First-principles data

With PBEsol, we obtain for GaVScAs (No. 31) (at 16 GPa) (remark: doubtful) a shortest distance from As to its first shell of neighbours of 2.469 Å.

Calculations on CoAs2 (P21/c) with PBEsol yield a shortest distance from As to its first shell of neighbours of 2.289 Å and a longest distance from As to its first shell of neighbours of 2.482 Å.

Calculations on AlIn5P4As2 (No. 8) with PBEsol yield a shortest distance from As to its first shell of neighbours of 2.468 Å and a longest distance from As to its first shell of neighbours of 2.608 Å.

With PBEsol, we obtain for In2Al2BAs5 (Cm) a shortest distance from As to its first shell of neighbours of 2.078 Å and a longest distance from As to its first shell of neighbours of 2.635 Å.

Calculations on Ga8In2As5Sb5 (No. 8) with PBEsol yield a shortest distance from As to its first shell of neighbours of 2.430 Å and a longest distance from As to its first shell of neighbours of 2.626 Å.

With PBE+D3(BJ), we obtain for CdAsTe3 (No. 12) a shortest distance from As to its first shell of neighbours of 2.531 Å and a longest distance from As to its first shell of neighbours of 2.571 Å.

Calculations on GaAl3As4 (P2/m) with PBE yield a shortest distance from As to its first shell of neighbours of 2.622 Å and a longest distance from As to its first shell of neighbours of 2.713 Å.